First-principles data

RPBE//rev-vdW-DF2 gives the reaction Al(hfac)* → Al* + hfac* on Al/Cu-terminated η2-CuAl(001) (axes b < c < a) (hfac: hexafluoroacetylacetonate) (remark: this method puts whole depositions too far uphill) a reaction energy with each species adsorbed separately of 0.17 eV.
r2SCAN predicts that an iron interstitial defect in 4H-silicon carbide (4H polytype, charge +2, atom: Si with 4 C at 1.79 to 1.96 Å and 1 Fe at 2.11 Å, 2.1 Å from the defect) has a Si Bader charge q (ground state) of 2.68 e and a Bader charge difference Δq of Si (defective minus pristine crystal) of -0.05 e.
rev-vdW-DF2 gives an ordered monolayer of the thiol C6H5F9S (R-SH → RS* + H*, R = 1H,1H,2H,2H-perfluorohexyl, H* on a surface anion) on uncoated rutile-phase TiO₂(110) (packing density 3.49 molecules/nm², 2 per supercell) (remark: this kind of calculation missed its lab check; sensitive to the slab's thickness; protons moved, so the layer isn't quite the equation's product) a monolayer thickness d between the uppermost atoms of the uncoated substrate and of the molecules, neglecting H of 8.7 Å.
optB88-vdW//rev-vdW-DF2 gives hydrogen adatom on Si-terminated MoSi₂(112) (tetragonal) bearing 7.3 preadsorbed hydrogen atoms per square nanometre (surface cell area 1.65 nm²) (remark: the same calculation in rev-vdW-DF2 missed its lab check on clean surfaces; the clean surface's cell may differ in width) a weakening of adsorption relative to the clean surface (positive if weaker) of 0.28 eV.
r2SCAN gives substitutional platinum next to substitutional boron in diamond cubic silicon (ground-state structure at each charge state q) a relaxation volume ΔV_rel of the +1 charge state, Fermi energy at the valence band edge of -19.0 Å³, a trace of the relaxation volume tensor for q = +1, EF at the CBM of -21.8 Å³, a gradient of formation energy against tensile biaxial strain, (001) plane, charge +1, p-type limit (EF at VBM) of 145 meV/%, a minimum ∂E_form/∂ε over orientations, uniaxial tension along [110] with lateral relaxation, charge state +1, Fermi level at Ev of 67 meV/% and a maximum strain derivative of the defect formation energy over orientations, uniaxial tension along [110], charge state +1, Fermi level at the VBM of 69 meV/%.
TASK gives Mo-on-Si substitution near the interface between an amorphous SiO₂ overlayer and a MoS₂ monolayer (z = 4.2 Å into a-SiO₂ (z = 0 at interface 2), bonding neighbors: 4 O) (remark: one site in one model; shallow levels aren't counted) a stable charge q (EF at the ML MoS₂ VBM) of 1 e and a q_stable (EF = E_CBM of monolayer MoS₂) of 0.00 e.
LAK on r2SCAN geometries predicts that a Ga atom (bonded to 4 O at 1.83 to 1.88 Å) (the lower in coupling of 2 such) in a-Ga-Zn-O (cation ratio Ga:Zn = 2:1) (no defects, quench #8) (remark: such values missed their lab check; a learned potential made the glass) has a ⁷¹Ga QCC (C_Q) of 9.8 MHz.
binary-encounter-Bethe (BEB) theory on G0W0 levels//ωB97X-D3(BJ) predicts that gaseous GaMe3(NHMe2) (name: (dimethylamine)trimethylgallium) (remark: not checked against measurements) has a Maxwellian electron-impact ionization rate coefficient at Te = 2 eV of 6.3e-16 m³/s, a Maxwellian electron-impact ionization rate coefficient at Te = 3 eV of 4.8e-15 m³/s, a Maxwellian electron-impact ionization rate coefficient at Te = 5 eV of 3e-14 m³/s and a Maxwellian electron-impact ionization rate coefficient at Te = 10 eV of 1.6e-13 m³/s.
HSE06-D3(BJ)//r2SCAN+rVV10 with a CCSD(T) cluster correction gives the reaction N-H* + VCl4 → N-VCl3* + HCl (first ligand exchange) on β-Si₃N₄(0001) surface with 6.0 NH₂/nm² and 6.0 NH/nm² (1.50 nm² surface cell) (remark: r2SCAN+rVV10 missed its lab check on barriers; a lower path may exist; other bonds change too) an Eb,rev referenced to the adsorbed products of 1.23 eV.
HSE06 on r2SCAN geometries gives an In atom (bonded to 5 O; 3.16 Å from the defect) at interstitial H (charge -1; as H on metal; nearest metals Zn at 1.7 Å, In at 1.9 Å, Zn at 2.6 Å, In at 3.2 Å and In at 3.3 Å) in amorphous indium gallium zinc oxide with an atomic ratio of In:Ga:Zn = 5:1:3 (remark: such values missed their lab check, which had only other elements; a learned potential made the glass; usually not the lowest form at this charge; includes a lasting rearrangement of the glass) a QCC C_Q for In-115 of -256 MHz.
r2SCAN gives a freestanding 0.35 nm (111) film of cubic purple gold (space group #225) ([12̄1] transport at 300 K, 3 atomic layers, two Al-terminated surfaces with an as-cut outer Al–Au interlayer distance of 0.87 Å) (remark: not checked against measurements) a ballistic conductance per unit width G/W of 4.43 G₀/nm, a Sharvin conductance per unit cross section GSh/A of 0.991 ×10¹⁵ S/m², an area-normalized ballistic conductance relative to bulk of 1.34 and a conductivity ratio σ/σ_bulk assuming equal, constant relaxation times of 1.35.
ωB97M-V//ωB97X-D3(BJ) gives the gas-phase ligand exchange Co(acac)2 + SiCl₄ → Co(acac)Cl + SiCl₃OC(CH₃)(CHC(CH₃)(O)) (acac: acetylacetonate) (remark: not checked against measurements) a transition-state enthalpy at 298 K relative to the separated reactants, quartet path, step 1 of 2 of 24.2 kJ/mol.
LAK on r2SCAN geometries predicts that an O atom (bonded to 3 In and 1 Ga; 2.92 Å from the defect) at interstitial H (charge -1; as H on metal; nearest metals In at 1.8 Å, Ga at 1.9 Å, Ga at 2.7 Å, Ga at 3.2 Å and In at 3.2 Å) in amorphous indium gallium zinc oxide with an atomic ratio of In:Ga:Zn = 2:1:1 (remark: such values missed their lab check; a learned potential made the glass; the structure isn't a minimum in HSE06; usually not the lowest form at this charge; includes a lasting rearrangement of the glass; the sign means little, as η is near 1) has a NQCC C_Q for ¹⁷O of -1.27 MHz.
HSE06 gives an added Cl atom (bonded to 1 Ga at 2.22 Å; 0.5 Å into the amorphous Al2O3 from the interface) at a Ga dangling bond (backed by two As and one O) with added Cl (charge 0; 0.2 Å into the GaAs from the interface) in a stack of Al₂O₃/GaAs(001) stack (Ga-terminated substrate) (remark: one small model of the interface) a ground-state IAO charge of Cl of -0.23 e.
optB88-vdW//rev-vdW-DF2 gives the reaction Ni(dmap)2* → Ni(dmap)* + dmap* on Ni/Si-terminated NiSi(111) precovered with 13.0 Si per nm² (1.54 nm² cell, dmap: 1-dimethylamino-2-propoxide) (remark: the same calculation in rev-vdW-DF2 missed its lab check on clean surfaces' barriers; the search may have missed a lower arrangement of the layer) an activation energy from the adsorbed reactant of 0.07 eV and a saddle-point energy with respect to the gaseous reactant of -1.92 eV.
PBEsol gives a single Ta adatom on W(211) a d(ad–W), shortest, most stable site of 2.52 Å, an adatom height at the lowest-energy site, relative to the outermost atom of the clean surface of 1.18 Å, a Bader charge in the most favourable adsorption site of 0.30 e and a size of the adatom's Hirshfeld spin moment at its lowest-energy binding site of 0.00 μB.
binary-encounter-Bethe (BEB) theory on G0W0 levels//ωB97X-D3(BJ) predicts that gaseous MoOCl(OEt) (name: chloro(ethoxo)oxomolybdenum) (remark: not checked against measurements) has an electron-impact TICS at 70 eV of 17.1 Å², an electron-impact TICS at 100 eV of 16.9 Å², an electron-impact TICS at 200 eV of 13.7 Å², an electron-impact TICS at 500 eV of 8.22 Å² and an electron-impact TICS at 1000 eV of 5.02 Å².
PBEsol gives polar orthorhombic (Pca21) HfO₂ with Al on 12.5% of the cation sites and compensating vacancies on 3.12% of the O sites (epitaxial constraint: polar phase (001), biaxial strain 0%, orientation of lowest energy for this phase, 1 SQS, Hf₂₈Al₄O₆₂) (remark: not checked against measurements) a shortest axis of the pseudocubic unit cell of 4.976 Å, a second-longest pseudocubic lattice parameter of 5.025 Å and a longest pseudocubic axis of 5.243 Å.
r2SCAN ΔSCF on HSE06 geometries gives an O atom (bonded to 1 Si at 1.62 Å, 1 Hf at 2.10 Å and 1 Zr at 2.42 Å; 3.1 Å from the defect's centre; at the interface) at an O vacancy with added 2 H (charge 0; 0.9 Å into the orthorhombic Hf0.5Zr0.5O2 from the interface) in a stack of orthorhombic Hf₀.₅Zr₀.₅O₂(100) slab supported on non-crystalline SiO₂ (remark: atoms' shifts narrowly missed their lab check; one small model of the interface; the alloy is an ordered stand-in) a XPS binding-energy shift of O 1s from the same atom's defect-free value of -0.28 eV.
r2SCAN predicts that an extra Rh atom in amorphous La2Si2O7 (mean over cells' lowest sites) (remark: not checked against measurements; a learned potential made the glass) has a (3+/2+) thermodynamic transition level above the valence band edge of 1.28 eV, a (2+/+) thermodynamic transition level above the valence band edge of 1.76 eV, a (+/0) thermodynamic transition level above the valence band edge of 2.82 eV and a (0/−) thermodynamic transition level above the valence band edge of 3.14 eV.
DD-r2SCAN gives a missing oxygen atom next to hafnium-site magnesium in ordered Hf₀.₅Zr₀.₅O₂ (space group #7) (O position, neighbour shell 2 Hf + 1 Zr averaging 2.11 Å, spin moment 0 μB at q = +2, 1 μB at q = +1) (remark: one charge is never the lowest (negative U)) a mass-weighted displacement ΔQ between charge states +2 and +1 of 6.27 amu^½ Å and a largest shift in atomic position between the relaxed +2 and +1 charge states of 0.82 Å.
HSE06 predicts that indium-site potassium in tetragonal ordered In₀.₅Al₀.₅P (space group #115) has a zero-phonon line energy E_ZPL for capture of a hole by the defect with charge -2 of 1.18 eV, a Franck-Condon shift dFC for capture of a hole by a center of charge -2 of 0.32 eV, a mean phonon energy ħω for hole capture at q = -2 of 26 meV, a lower limit of the Huang-Rhys parameter for hole capture at q = -2 of 12.6, a ΔEb (classical, nonradiative hole capture, q = -2) of 0.56 eV and a peak emission energy Eem for hole capture at charge -2 (if radiative) of 0.85 eV.
rev-vdW-DF2 gives the band of the O-H stretch of weakly hydrogen-bonded OH bonded to Si and Zn (one mode per cell) at the reacting site before the step Zn-O-H* + Hf(NMe2)4 → Zn-O-Hf(NMe2)3* + HNMe2 (earlier: ZnMe2 binds at O-H and loses Me as CH4, then H2O replaces the grafted group's Me with OH, releasing CH4) on OH-terminated α-cristobalite SiO₂(101) with 4.9 single Si-OH groups per nm² (cell area 1.6 nm²) (remark: not checked against measurements) an IR intensity per cell with the field normal to the surface of 0.4 km/mol.
r2SCAN on HSE06 geometries predicts that aluminum-site germanium next to aluminum-site germanium in wurtzite aluminum nitride (space group #186) (charge +1, spin 1/2, about Cs symmetry, nucleus: N with 3 Al at 1.87 to 1.91 Å and 1 Ge at 1.96 Å, 1.96 Å from the atom with the most spin) (remark: this charge is never the stable one; in a test radical the isotropic part was over 25% off the all-electron value) has a ¹⁴N Fermi contact hyperfine constant of 66.2 MHz and a ¹⁴N anisotropic hyperfine constant b (A∥ = a + 2b) of 6.08 MHz.